First-principles data

BaAg₄As₂ in P4₂/mnm, tetragonal, (001) facet, 6.4 Å film; HSE06; work function 4.07 eV
BaPd₈P₂ in C2/m, monoclinic, neutral Vac_P center, 33-atom cell, from the pure elements; PBEsol; formation energy 3.26 eV
Sr₂Cu in I4/mcm, tetragonal, (101) facet, 12.9 Å film; PBEsol+D3(BJ); density of states within about 0.2 eV of the Fermi level 0.756 states/eV per atom
Bi₂Sb₄STe₈ in Cm, monoclinic, 2D sheet, 1 layer; r2SCAN+D3(BJ); cleavage energy 0.31 J/m2
BaPt₂Cd₄ in P4₂/mnm, tetragonal; r2SCAN+D3(BJ); density of states within about 0.4 eV of the Fermi level 0.346 states/eV per atom
AlB₄N₃P₂ in Imm2, orthorhombic; PBEsol; lattice constant a 2.981 Å; lattice constant b 14.79 Å; lattice constant c 4.185 Å
VMo, slab model of the (001) surface, about 12 Å thick ({100} on the underlying cubic axes), with Re for the outermost Mo; HSE06; density of states within about 0.2 eV of the Fermi level 0.796 states/eV per atom
Zr₃GeO₈ in I4̄2m, tetragonal, Sn_Ge center, 1 in 4; HSE06; calculated widest gap near the Fermi level 5.694 eV; calculated gap between filled and empty levels 5.694 eV
Zr₃TaMn₈ in Cm, monoclinic; PBEsol+DMFT; largest lasting moment of a d shell in the paramagnet 0.843 μB; largest instantaneous moment of a d shell 2.195 μB
MgPdF6 in R-3, (10-10) surface, 7.2 Å film; LDA (remark: doubtful: it includes the strain energy of another functional's geometry); surface energy 1.40 J/m2
full-Heusler TiRu₂Si; r2SCAN+rVV10; volume 13.1 Å³/atom
CsGaBiH in P3m1, trigonal, (112̄0) facet, 11.3 Å film; PBEsol; distance between the film's outermost nuclei 11.24 Å; shortest distance between two atoms 1.614 Å